DFT results

We ran RPBE on a 4-atom Mg cluster on Rh(111) (lowest form found, unreacted with the surface) (remark: the same calculation in r2SCAN+rVV10 missed its lab check) and found that its binding energy per atom relative to isolated adatoms (positive = bound) is -0.01 eV, its detachment energy of one atom to an isolated adatom is -0.07 eV, its formation energy per atom with respect to bulk metal is -0.73 eV, its average energy per atom needed to remove all atoms of the cluster from the surface to vacuum as free atoms is 2.07 eV and its energy to split into supported clusters of 2 and 2 atoms is 0.00 eV. We ran HSE06+D3(BJ)//r2SCAN+rVV10 on a 2-atom gold cluster supported on monolayer SnS2 in the 1T phase (lowest total energy among the structures sampled, no cluster-surface reaction) (remark: the same calculation in r2SCAN+rVV10 missed its lab check; rests on an intact structure that is metastable against reacting with the surface) and found that its binding energy per atom relative to isolated adatoms (positive = bound) is 0.49 eV and its detachment energy of one atom to an isolated adatom is 0.98 eV. We ran PBEsol on cluster of 5 Mn atoms on Al(111) (lowest total energy among the structures sampled, no cluster-surface reaction) (remark: the same calculation in r2SCAN+rVV10 missed its lab check; rests on an intact structure that is metastable against reacting with the surface) and found that its binding energy per atom relative to isolated adatoms (positive = bound) is 0.78 eV, its detachment energy of one atom to an isolated adatom is 1.18 eV, its average energy per atom needed to remove all atoms of the cluster from the surface to vacuum as free atoms is 3.29 eV and its energy to split into supported clusters of 3 and 2 atoms is 1.17 eV. We ran PBEsol on a 4-atom zinc cluster supported on monolayer PtSe2 in the 1T phase (lowest total energy among the structures sampled, no cluster-surface reaction) (remark: the same calculation in r2SCAN+rVV10 missed its lab check; the flat form isn't level) and found that its binding energy per atom relative to isolated adatoms (positive = bound) is 0.26 eV, its detachment energy of one atom to an isolated adatom is 0.50 eV, its formation energy per atom with respect to bulk metal is 0.96 eV, its average energy per atom needed to remove all atoms of the cluster from the surface to vacuum as free atoms is 0.62 eV and its energy to split into supported clusters of 2 and 2 atoms is 0.58 eV. When an adsorbed Au 6-mer on clean rutile-type TiO2(110) (lowest total energy among the structures sampled, no cluster-surface reaction) is calculated with HSE06+D3(BJ)//r2SCAN+rVV10 (remark: the same calculation in r2SCAN+rVV10 missed its lab check; depends on the slab's thickness), the binding energy per atom relative to isolated adatoms (positive = bound) is 1.51 eV, the average energy per atom needed to remove all atoms of the cluster from the surface to vacuum as free atoms is 2.33 eV and the energy to split into supported clusters of 4 and 2 atoms is 0.70 eV. When a 6-atom Ti cluster on α-cristobalite SiO2(101) with 2.4 OSiMe3 and 2.4 OH per nm² (lowest form found, unreacted with the surface) is calculated with PBEsol (remark: the same calculation in r2SCAN+rVV10 missed its lab check; may include a change of the surface itself; an atom lies within the surface; includes the cost of raising sunken adatoms to the surface; a much lower form may have been missed; rests on an intact structure that is metastable against reacting with the surface; the flat form may be barely stable, or a saddle; the heaped form may be barely stable, or a saddle; the flat form isn't level), the binding energy per atom relative to isolated adatoms (positive = bound) is 2.50 eV. When cluster of 5 Ti atoms on Pt(111) (lowest total energy among the structures sampled, no cluster-surface reaction) is calculated with r2SCAN+rVV10 (remark: this method missed its lab check; a larger cell may hold a lower, longer shape; the program warned about an electronic state), the binding energy per atom relative to isolated adatoms (positive = bound) is -0.87 eV, the formation energy per atom with respect to bulk metal is -0.91 eV and the average energy per atom needed to remove all atoms of the cluster from the surface to vacuum as free atoms is 5.79 eV. When the Sb_2 cluster on the clean wurtzite ZnO(10-10) surface (lowest total energy among the structures sampled, no cluster-surface reaction) is calculated with PBEsol (remark: the same calculation in r2SCAN+rVV10 missed its lab check), the binding energy per atom relative to isolated adatoms (positive = bound) is 0.94 eV, the detachment energy of one atom to an isolated adatom is 1.89 eV and the average energy per atom needed to remove all atoms of the cluster from the surface to vacuum as free atoms is 2.79 eV. We ran RPBE on a 4-atom Al cluster on TiN(111) capped by 1 ML F occupying the N sites of the following layer (lowest total energy among the structures sampled, no cluster-surface reaction) (remark: the same calculation in r2SCAN+rVV10 missed its lab check; the intact adatom is only metastable; rests on an intact structure that is metastable against reacting with the surface; an idealized termination) and found that its binding energy per atom relative to isolated adatoms (positive = bound) is 0.49 eV and its detachment energy of one atom to an isolated adatom is 1.07 eV. We ran r2SCAN+rVV10 on a cluster of 3 Ni atoms on adsorbate-free Ge(100) in the p(2×2) buckled-dimer reconstruction (most stable structure found, including reactions with the surface) (remark: this method missed its lab check; an atom lies within the surface; it reacts with the surface, and a lower structure may well be missing) and found that its binding energy per atom relative to isolated adatoms (positive = bound) is -0.39 eV and its formation energy per atom with respect to bulk metal is 0.44 eV. When a 6-atom Ti cluster on bare GaN(10-10) (lowest form found, unreacted with the surface) is calculated with rev-vdW-DF2 (remark: the same calculation in r2SCAN+rVV10 missed its lab check; the intact adatom is only metastable; a larger cell may hold a lower, longer shape; rests on an intact structure that is metastable against reacting with the surface), the binding energy per atom relative to isolated adatoms (positive = bound) is -0.05 eV and the detachment energy of one atom to an isolated adatom is 0.08 eV. We ran r2SCAN+rVV10 on Nb_4 on Ru(0001) with every fcc hollow filled by H (lowest total energy among the structures sampled, no cluster-surface reaction) (remark: this method missed its lab check; a larger cell may hold a lower, longer shape; rests on an intact structure that is metastable against reacting with the surface) and found that its binding energy per atom relative to isolated adatoms (positive = bound) is 0.10 eV, its detachment energy of one atom to an isolated adatom is 0.50 eV, its formation energy per atom with respect to bulk metal is 1.45 eV, its average energy per atom needed to remove all atoms of the cluster from the surface to vacuum as free atoms is 5.31 eV and its energy to split into supported clusters of 2 and 2 atoms is 1.31 eV. When a 6-atom Ni cluster on monolayer MoTe2 (lowest form found, unreacted with the surface) is calculated with HSE06+D3(BJ)//r2SCAN+rVV10 (remark: the same calculation in r2SCAN+rVV10 missed its lab check; an atom lies within the surface; includes the cost of raising sunken adatoms to the surface; rests on an intact structure that is metastable against reacting with the surface), the binding energy per atom relative to isolated adatoms (positive = bound) is -0.61 eV. We ran PBEsol on a cluster of 3 Pt atoms on adsorbate-free Si(100) in the p(2×2) buckled-dimer reconstruction (most stable structure found, including reactions with the surface) (remark: the same calculation in r2SCAN+rVV10 missed its lab check; an atom lies within the surface; it reacts with the surface, and a lower structure may well be missing) and found that its binding energy per atom relative to isolated adatoms (positive = bound) is 0.24 eV.